* Cd2HgS2Te (Imm2), (010) surface, 12.9 Å film: r2SCAN conduction band minimum below the vacuum level 4.4 eV